Computed values

We ran DFT-r2SCAN on orthorhombic SrPdSn6 (space group Amm2, no. 38) and found that its interband ε2 (0.5 eV) is 118, its interband ε2 (0.75 eV) is 77, its interband ε2 (1 eV) is 57, its interband ε2 (1.25 eV) is 43, its interband ε2 (1.5 eV) is 34 and its interband ε2 (2 eV) is 26. When tetragonal YNb2Ga4 (space group I4/mmm, no. 139) is calculated with DFT-r2SCAN, the interband ε2 (0.5 eV) is 33, the interband ε2 (0.75 eV) is 38, the interband ε2 (1 eV) is 30, the interband ε2 (1.25 eV) is 24, the interband ε2 (1.5 eV) is 17 and the interband ε2 (2 eV) is 17. We ran DFT-r2SCAN on hexagonal YCu3Al2 (space group P6/mmm, no. 191) and found that its interband ε2 (0.5 eV) is 68, its interband ε2 (0.75 eV) is 33, its interband ε2 (1 eV) is 23, its interband ε2 (1.25 eV) is 18, its interband ε2 (1.5 eV) is 13 and its interband ε2 (2 eV) is 9.0. When monoclinic NiP4 (space group C2/m, no. 12) is calculated with DFT-r2SCAN, the interband ε2 (0.5 eV) is 68, the interband ε2 (0.75 eV) is 34, the interband ε2 (1 eV) is 21, the interband ε2 (1.25 eV) is 17, the interband ε2 (1.5 eV) is 14 and the interband ε2 (2 eV) is 12. We ran DFT-r2SCAN on La4Sn2O (space group I4/mmm) and found that its interband ε2 (0.5 eV) is 24, its interband ε2 (0.75 eV) is 25, its interband ε2 (1 eV) is 17, its interband ε2 (1.25 eV) is 19, its interband ε2 (1.5 eV) is 17 and its interband ε2 (2 eV) is 12. When tetragonal CoRuAl2 (space group P4/mmm, no. 123) is calculated with DFT-r2SCAN, the interband ε2 (3 eV) is 9.7 and the interband ε2 (5 eV) is 5.8. We ran DFT-r2SCAN on Cu2SiSe3 (space group Imm2) and found that its interband ε2 (0.5 eV) is 2.7, its interband ε2 (0.75 eV) is 3.7, its interband ε2 (1 eV) is 5.5, its interband ε2 (1.25 eV) is 4.4, its interband ε2 (1.5 eV) is 3.2 and its interband ε2 (2 eV) is 2.4. We ran DFT-r2SCAN on orthorhombic Mg6Ag5In (space group Immm, no. 71) and found that its interband ε2 (0.5 eV) is 74, its interband ε2 (0.75 eV) is 36, its interband ε2 (1 eV) is 21, its interband ε2 (1.25 eV) is 23, its interband ε2 (1.5 eV) is 32 and its interband ε2 (2 eV) is 22.